DFT results

rhombohedral Cd3Hg2S5 (R3m), -1% [0001] uniaxial strain / HSE06 / calculated min. direct gap 1.131 eV / strain energy per atom 0.569 meV per atom / σ (uniaxial, tension positive) -0.704 GPa
monoclinic bismuth vanadate (C2/m), in the unit cell of InVO4 / HSE06 / calculated min. direct gap 3.205 eV